Na3SbSeS3 [R3m, #160] (-1.5% biaxial strain in the (0001) plane) was studied in LDA (remark: doubtful), where its electron effective mass equals 0.74 m0.
NiCoRuSi6 [P3m1, #156] (+1.8% shear strain between [1-100] and [11-20]) was studied in GGA-PBE, where its electronic DOS in a window of about ±0.2 eV centered on the Fermi energy equals 0.372 states/eV per atom, its strain-induced change in total energy equals 0.771 meV/atom and its τ equals 0.964 GPa.